When a WS2 multilayer of 6 layers in the AbA BcB CaC BcB AbA BcB stacking order (sites labeled bottom to top, uppercase for anions and lowercase for cations) is calculated with rev-vdW-DF2 with spin-orbit coupling (remark: not checked against measurements), the electrostatic potential offset of layer 2 relative to layer 1 (averaged over each layer's atoms, layers labelled from the bottom) is -51.7 mV, the electrostatic potential offset of layer 3 relative to layer 2 (averaged over each layer's atoms, layers labelled from the bottom) is -59.6 mV, the electrostatic potential offset of layer 4 relative to layer 3 (averaged over each layer's atoms, layers labelled from the bottom) is 59.7 mV, the electrostatic potential offset of layer 5 relative to layer 4 (averaged over each layer's atoms, layers labelled from the bottom) is 60.0 mV and the electrostatic potential offset of layer 6 relative to layer 5 (averaged over each layer's atoms, layers labelled from the bottom) is -67.9 mV.